Calculated properties

Fm-3m Rb2SnCl6(110) on Pm-3m SrTiO3(110) was studied in r²SCAN+rVV10 with HSE06 band edges, where its ΔE_v (Rb2SnCl6 relative to SrTiO3) equals -1.43 eV and its ΔE_c (Rb2SnCl6 relative to SrTiO3) equals -0.990 eV.

Within r²SCAN+rVV10 with HSE06 band edges, a trigonal SrZn2P2(10-11)/cubic BaSnO3(100) junction is found to have a ΔE_v (SrZn2P2 relative to BaSnO3) of 2.76 eV and a ΔE_c (SrZn2P2 relative to BaSnO3) of 1.62 eV.

an orthorhombic Sr2Ta2O7(010)/cubic ZnAl2O4(110) junction was studied in r²SCAN+rVV10 with HSE06 band edges, where its ΔE_v (Sr2Ta2O7 relative to ZnAl2O4) equals -0.920 eV and its ΔE_c (Sr2Ta2O7 relative to ZnAl2O4) equals -2.60 eV.

Within r²SCAN+rVV10 with HSE06 band edges, a cubic AlP(110)/rhombohedral B6As(10-11) junction is found to have a ΔE_v (AlP relative to B6As) of 0.105 eV and a ΔE_c (AlP relative to B6As) of -1.02 eV.

Within r²SCAN+rVV10 with HSE06 band edges, a β-NaN3(01-12)/cubic Si(100) junction is found to have a ΔE_v (NaN3 relative to Si) of -3.07 eV and a ΔE_c (NaN3 relative to Si) of 1.05 eV.

an orthorhombic Au2O3(010)/cubic Si(110) junction was studied in r²SCAN+rVV10 with HSE06 band edges, where its ΔE_v (Au2O3 relative to Si) equals -1.27 eV and its ΔE_c (Au2O3 relative to Si) equals 0.115 eV.

Within r²SCAN+rVV10 with HSE06 band edges, a β-ZrMo2O8(001)/tetragonal CuInS2(110) junction is found to have a ΔE_v (ZrMo2O8 relative to CuInS2) of -3.20 eV and a ΔE_c (ZrMo2O8 relative to CuInS2) of -0.0606 eV.

a tetragonal ZnCN2(110)/tetragonal BaTiO3(110) junction was studied in r²SCAN+rVV10 with HSE06 band edges, where its ΔE_v (ZnCN2 relative to BaTiO3) equals 1.13 eV and its ΔE_c (ZnCN2 relative to BaTiO3) equals 2.76 eV.

Within r²SCAN+rVV10 with HSE06 band edges, a hexagonal In2Se3(10-10)/monazite-type LaVO4(001) junction is found to have a ΔE_v (In2Se3 relative to LaVO4) of 2.77 eV and a ΔE_c (In2Se3 relative to LaVO4) of -0.483 eV.

Within r²SCAN+rVV10 with HSE06 band edges, a trigonal BaSb2O6(11-20)/tetragonal InPS4(100) junction is found to have a ΔE_v (BaSb2O6 relative to InPS4) of -1.43 eV and a ΔE_c (BaSb2O6 relative to InPS4) of -0.0306 eV.

Within r²SCAN+rVV10 with HSE06 band edges, a trigonal La2O2Se(0001)/cubic HfO2(110) junction, fit 2 is found to have a ΔE_v (La2O2Se relative to HfO2) of 1.19 eV and a ΔE_c (La2O2Se relative to HfO2) of -0.984 eV.

Within r²SCAN+rVV10 with HSE06 band edges, P63mc MgTe(10-10) on P42/mnm SnO2(101), fit 2 is found to have a ΔE_v (MgTe relative to SnO2) of 2.22 eV and a ΔE_c (MgTe relative to SnO2) of 2.48 eV.

a cubic InAs(110)/cubic Rb2PbCl6(110) junction was studied in r²SCAN+rVV10 with HSE06 band edges, where its ΔE_v (InAs relative to Rb2PbCl6) equals 2.14 eV and its ΔE_c (InAs relative to Rb2PbCl6) equals 0.151 eV.

a cubic BP(110)/cubic C(110) junction was studied in r²SCAN+rVV10 with HSE06 band edges, where its ΔE_v (BP relative to C) equals 0.998 eV and its ΔE_c (BP relative to C) equals -2.36 eV.

Within r²SCAN+rVV10 with HSE06 band edges, a cubic RbCaF3(100)/cubic SrTiO3(100) junction is found to have a ΔE_v (RbCaF3 relative to SrTiO3) of -2.72 eV and a ΔE_c (RbCaF3 relative to SrTiO3) of 2.67 eV.

Fd-3m Si(110) on Pnma LaGaO3(001) was studied in r²SCAN+rVV10 with HSE06 band edges, where its ΔE_v (Si relative to LaGaO3) equals 4.14 eV and its ΔE_c (Si relative to LaGaO3) equals -0.252 eV.

Within r²SCAN+rVV10 with HSE06 band edges, a tetragonal Bi2O2Se(101)/rhombohedral RbYS2(11-20) junction is found to have a ΔE_v (Bi2O2Se relative to RbYS2) of 0.272 eV and a ΔE_c (Bi2O2Se relative to RbYS2) of -2.00 eV.

a rhombohedral KBrO3(11-20)/TiO2(100) [P42/mnm] junction was studied in r²SCAN+rVV10 with HSE06 band edges, where its ΔE_v (KBrO3 relative to TiO2) equals -0.832 eV and its ΔE_c (KBrO3 relative to TiO2) equals 0.577 eV.

Within r²SCAN+rVV10 with HSE06 band edges, a monoclinic As2S3(010)/tetragonal AgGaSe2(110) junction is found to have a ΔE_v (As2S3 relative to AgGaSe2) of -0.670 eV and a ΔE_c (As2S3 relative to AgGaSe2) of 0.646 eV.

Within r²SCAN+rVV10 with HSE06 band edges, a rhombohedral AlF3(10-14)/tetragonal InGaP2(100) [zincblende (110)] junction is found to have a ΔE_v (AlF3 relative to InGaP2) of -6.78 eV and a ΔE_c (AlF3 relative to InGaP2) of 2.19 eV.

Within r²SCAN+rVV10 with HSE06 band edges, F-43m ZnS(111)A on P-3m1 La2O3(0001) is found to have a ΔE_v (ZnS relative to La2O3) of 1.41 eV and a ΔE_c (ZnS relative to La2O3) of -0.465 eV.

a hexagonal BN(0001)/cubic SrO(100) junction was studied in r²SCAN+rVV10 with HSE06 band edges, where its ΔE_v (BN relative to SrO) equals -2.18 eV and its ΔE_c (BN relative to SrO) equals -1.44 eV.

a rhombohedral Ca2Pt3O8(0001)/rhombohedral MoS2(0001) junction was studied in r²SCAN+rVV10 with HSE06 band edges, where its ΔE_v (Ca2Pt3O8 relative to MoS2) equals -0.129 eV and its ΔE_c (Ca2Pt3O8 relative to MoS2) equals 1.42 eV.

a hexagonal BN(0001)/rhombohedral CdCl2(0001) junction was studied in r²SCAN+rVV10 with HSE06 band edges, where its ΔE_v (BN relative to CdCl2) equals 2.05 eV and its ΔE_c (BN relative to CdCl2) equals 2.71 eV.